Simulation summary

Task: estimate the RPBE//r2SCAN+rVV10 result for initially bare a-HfO$_{2}$ with 2.5 HF adsorbed per nm² (1.20 nm^2 surface supercell) (remark: a rebuilt layer, which a real surface needn't reach; one patch of a glass that a learned potential made).
Answer: shift of the vacuum level from the unmodified surface (against the potential deep in the slab) -0.61 eV